DFT results

Formula & Symmetry & Functional & Result \\
\hline
CrW$_{3}$V$_{3}$ & P$\bar{1}$ & DFT (r2SCAN) & N(E$_{F}$) with SOC 0.70 per eV per atom; binding energy per atom relative to free atoms (SOC included) 5.74 eV atom⁻¹ \\
BaLi$_{2}$Sb$_{2}$ & I4/mmm & r2SCAN+rVV10 & N(E$_{F}$) with SOC 0.014 per eV per atom \\